Crystal, System, Theory, Remark, "Mean ICOHP per O–Nb bond, added O with 2 Nb neighbours [eV]", Average covalent bond order ICOBI between O and Nb for newly added O bonded to 2 Nb
"O-substituted NbN(100) (7.7 N per nm² replaced, starting from the bare surface)", A = 0.78 nm² per surface cell, r2SCAN+rVV10, "a rebuilt layer, which a real surface needn't reach; from a provisional projection", -6.19, 0.88